DFT results

germanium in Fd3̄m, Cu_i at the 90° Shockley partial, Burgers vector 1/6⟨112⟩, line along ⟨110⟩, glide plane (111), core structure: glide set, with the double-period reconstruction, one defect per 16.1 Å of line
functional: r²SCAN
remark: not checked against measurements
ε(+1/-1) − E_VBM,bulk at the core: 0.16 eV

isolated system of one neutral iron atom and one neutral molybdenum atom, lowest-energy state found, zero impact parameter, as a function of c.m. collision energy
functional: scalar-relativistic CCSD(T)
remark: not checked against measurements
minimum internuclear distance at a collision energy of 300 eV: 0.795 Å
minimum internuclear distance at a collision energy of 1000 eV: 0.597 Å
minimum internuclear distance at a collision energy of 3000 eV: 0.4161 Å

HfO₂ in the polar orthorhombic Pca2_1 structure with Si replacing 6.25% of the cations, the dopants filling adjacent (001) cation planes of the polar phase in turn, Hf₃₀Si₂O₆₄ supercell, zero stress
functional: r²SCAN
direction-averaged clamped-strain static permittivity: 22.7
static relative permittivity εr along the long axis a at constant strain: 18.5
ε22^S (static): 24.3
static relative permittivity εr along the polar c-axis at constant strain: 25.4

interstitial C solute at the asymmetric 52.2° Σ75 (3 4̄ 0)/(2 1̄1 10) boundary in fcc Rh, site 73 of 141, sorted from most to least stable with an ML potential, 0.92 solute atoms nm⁻²
functional: r²SCAN
remark: not checked against measurements
segregation energy, E_seg = E(segregated) − E(most stable site in bulk Rh): 0.02 eV

gallium(III) nitride, tantalum in an interstitial position, in the lowest-energy configuration along its migration path
functional: HSE
remark: a rival form or path lies close; the supercell may bias an open shell's anisotropy; not checked against measurements
lowest principal value of the defect elastic dipole, q = +2, Fermi energy at the valence-band maximum (expansion positive): 23.0 eV
middle principal elastic dipole moment at charge +2, Fermi level at VBM (sign convention: positive expands the crystal): 29.2 eV
largest eigenvalue of the defect force-dipole tensor at charge +2, with the Fermi level at the valence band edge (positive when the defect expands the lattice): 31.8 eV

low-density non-crystalline InGaZnO₄ (mass density 5.24 g/cm³), In atom (bonded to 6 O at 2.10 to 2.39 Å), quenched, defect-free, sample ID 7
functional: LAK on r2SCAN geometries
remark: such values missed their lab check, which had only other elements; a learned potential made the glass
¹¹⁵In NMR quadrupolar coupling parameter C_Q: 139 MHz

Pd(111) with adsorbed OH and no other surface species or termination layer, non-dissociative adsorption, θ = 0.95 nm⁻²
functional: r2SCAN+rVV10
total Bader charge summed over the adsorbate atoms, net of nuclear charge: -0.48 e
work function change upon adsorption: -0.38 eV
adsorbate magnetic moment, Hirshfeld spin analysis, magnitude: 0.00 Bohr magnetons

bare, unpassivated (001) surface of the C54 polymorph of TiSi₂, C atom (bonded to 3 H and C) of intact adsorbed GaEt3, adsorbate coverage of 0.64 per nm²
functional: PBEsol ΔSCF on r2SCAN+rVV10 geometries
remark: not checked against measurements; the thin slab distorts; the surface is metastable, as it has a lower form; at best metastable, as a reacted form is lower
ΔBE (C 1s, adsorbate-free surface WF added) vs. C bonded to 3 H and C in TEGa gas: -1.50 eV

reaction Rh(CH3C(O)CHC(CH2)O)(CO)2* → Rh(CO)2* + CH3C(O)CHC(CH2)O* on Si-terminated MnP-type RhSi(011) (axes b < a < c)
functional: harmonic transition-state theory on optB88-vdW//rev-vdW-DF2
remark: the same calculation in rev-vdW-DF2 missed its lab check on barriers; only an estimate, as no saddle converged
log10 kf(200 °C) in s⁻¹: 12.4
log10 kf(300 °C) in s⁻¹: 12.5
log10 kf(400 °C) in s⁻¹: 12.5
lg(k_rev/s⁻¹) at 300 °C, site-normalised, unit coverages: 3.2

NbAl3 in I4/mmm, (101) surface, outer planes as cut: Al/Al/Al/Nb at depths of 0.0/0.9/1.8/2.6 Å, axes: 3.8 × 3.8 × 8.6 Å
functional: RPBE//rev-vdW-DF2
remark: not checked against measurements
electron work function: 4.53 eV

amorphous Ta₂O₅ surface with an OH density of 4.7 nm⁻², reaction O-H* + HfI4 → O-HfI3* + HI, cell footprint 1.27 nm², gas pressure set to 10 Pa
functional: transition-state theory on optB88-vdW//r2SCAN+rVV10
remark: r2SCAN+rVV10 missed its lab check on sticking probabilities; one patch of a glass that a learned potential made; the slab has a lower form
log10 of the back-reaction rate constant in s⁻¹ at 250 °C: 5.3
log10 of the reactive sticking probability at 250 °C: 0.0

clean Mo(110), one impact of a neutral 15 eV Ar atom, incident along the normal, aimed at a point 0.1 Å from the middle of the widest gap between the top atoms, on a line that passes 1.56 Å from Mo at the top and 1.72 Å from Mo at the top, slab at 0 K, at the moment of the greatest force on the projectile
functional: r2SCAN+rVV10 on r2SCAN geometries
remark: not checked against measurements; one trajectory, not a mean
potential energy U, with U = 0 for the slab at rest and the projectile infinitely far away: 10.08 eV

the gas-phase reaction ScCp2Et → ScCp2 + Et
functional: PBE0-D3(BJ)
remark: not checked against measurements
DH_298 (bond dissociation enthalpy): 234.4 kJ/mol
reaction entropy at a temperature of 298 K and a pressure of 1 bar: 207 J/(mol K)

wurtzite BeO, 180° domain wall, (101̄0) wall plane, IDB* boundary on {10-10}, -4% equibiaxial strain ⊥ c
functional: r²SCAN
remark: not checked against measurements
domain wall formation energy per unit area: 252.7 mJ/m²
domain-wall motion barrier per unit wall area: 664.4 mJ/m²
polarization jump across the domain wall: 274.1 μC/cm2

strontium titanium oxide in Pm3̄m, cubic perovskite-type, shear loading on the (110)[11̄0] system, other σij = 0
functional: r²SCAN
remark: in r2SCAN the structure is unstable, or nearly so, even before it's strained
bond distance r_Ti–O (bond with the largest elongation, shear strain 17.5%): 2.171 Å
bond distance r_Ti–O (bond with the largest elongation, shear strain 21%): 2.224 Å
bond distance r_Ti–O (bond with the largest elongation, shear strain 24.5%): 2.278 Å
bond distance r_Ti–O (bond with the largest elongation, shear strain 28%): 2.334 Å
bond distance r_Ti–O (bond with the largest elongation, shear strain 31.5%): 2.389 Å
bond distance r_Ti–O (bond with the largest elongation, shear strain 35%): 2.446 Å

Si(111) with every top Si atom bearing a single H, etch step (*Si)2Si(OH)2 + HF(g) → (*Si)SiF(OH)2 + *SiH (HF breaking the Si-Si back bond; once the site has reacted with 1 H2O), cell area 1.15 nm²
functional: transition-state theory on RPBE//r2SCAN+rVV10
remark: r2SCAN+rVV10 missed its lab check on barriers
log10 of the pseudo-first-order rate constant in s⁻¹ per free site, from the gas at 1 Torr and 25 °C: -20.5
log10 of the pseudo-first-order rate constant in s⁻¹ per free site, from the gas at 1 Torr and 250 °C: -10.7
log10 of the pseudo-first-order rate constant in s⁻¹ per free site, from the gas at 1 Torr and 600 °C: -5.4
log10 k (k in s⁻¹) at 25 °C, starting from the adsorbed state: -14.6
log10 k (k in s⁻¹) at 250 °C, starting from the adsorbed state: -3.0

nickel monosilicide in Pnma, solute Li atoms, chemical-potential range limited by precipitation of the pure elements or by vacancies forming spontaneously, without other compounds as competing phases
functional: RPBE on r2SCAN geometries
remark: the same calculation in r2SCAN missed its lab check
Ni-rich equilibrium activation enthalpy of diffusion via V_Si, with its most stable site as the zero of energy: 1.78 eV
equilibrium activation energy Q for diffusion via Si vacancies in the Si-rich limit, measured from its lowest-energy site: 2.71 eV

the reaction Ti(NH3)I2* → Ti(NH3)I* + I* on N/Ti-terminated TiN(100)
functional: rev-vdW-DF2
length of the breaking Ti-I bond in the transition state: 3.94 Å
abs(ν_imag) at the TS, rigid slab: 35 1/cm
net QTAIM charge on the adsorbate in the transition state: -0.09 e
ΔE_ZPE‡ for the forward reaction: -0.02 eV

second transition state in the aqueous oxidation of the Ge-H bond of GeH(GeH3)F-H (a cluster model of germanium) by peracetic acid, 3 further explicit waters, etchant at 1 mol/L, multistep oxidation; at this point: Ge-O forms, H-O forms, Ge-H breaks and O-O breaks
functional: B3LYP-D4/C-PCM
Ge–H(leaving group) distance: 1.630 Å
magnitude of the imaginary vibrational frequency: 783 1/cm
germanium–oxygen separation along the forming bond: 3.010 Å
angle between the forming bond and the leaving-group bond: 5 degrees

CH₃CHO(a) → CH₃CO(a) + H(a) on CoSi₂(110)-Co/Si
functional: RPBE//rev-vdW-DF2
intrinsic activation energy of the surface step, from the adsorbed reactant: 0.83 eV
ETS − E(gas-phase reactant): -0.10 eV

magnesia, aluminum on the magnesium site, defect charge of +1
functional: GGA-PBEsol
isotropic on-site force constant of Al: 16.3 eV/Å²

interfacial Zr in the Ru(0001)/β-Si₃N₄(0001) coincidence-lattice supercell, one impurity atom per 1.58 nm², near-coincidence match of 25:3 surface cells, in-plane rotation 30°, misfit accommodated by straining Si₃N₄ 2.6% and 2.6%
functional: RPBE
remark: not checked against measurements; an idealized interface, with no sites tried inside the Si3N4
segregation energy at the preferred site with respect to the substitutional position in bulk Ru (negative = exothermic): -1.99 eV

the gas-phase ligand exchange MoF6 + AlCl3 → MoClF5 + AlCl2F
functional: CCSD(T)//ωB97X-D3(BJ)
remark: not checked against measurements; its basis overbinds saddles with such heavy atoms, so the barrier is probably too low
singlet TS enthalpy at 298 K with respect to the isolated reactants (step 2 of 2): -5.5 kJ/mol

the gas-phase protolysis AlH(CH3)2 + HCl → AlH(CH3)Cl + CH4
functional: transition-state theory with Eckart tunneling on PW6B95-D3(BJ)//ωB97X-D3(BJ)
remark: the same calculation in ωB97M-V missed its lab check on rates
log₁₀ of the second-order rate constant (cm³ molecule⁻¹ s⁻¹) in the infinite-pressure limit at 100 °C: -12.9
log₁₀ of the second-order rate constant (cm³ molecule⁻¹ s⁻¹) in the infinite-pressure limit at 200 °C: -12.9
log₁₀ of the second-order rate constant (cm³ molecule⁻¹ s⁻¹) in the infinite-pressure limit at 300 °C: -12.8
log₁₀ of the second-order rate constant (cm³ molecule⁻¹ s⁻¹) in the infinite-pressure limit at 400 °C: -12.8